Calculated properties

crystal  space group  functional  shear modulus (Hill average) [GPa]  Young's modulus (Hill average) [GPa]  elastic constant C11 [GPa]  elastic constant C12 [GPa]  elastic constant C44 [GPa]  Poisson's ratio (Hill average)
ordered InSb0.75P0.25  #215  MACE-MPA-0+D3(BJ) (machine-learned potential)  17.40  46.59  61.04  41.89  25.93  0.339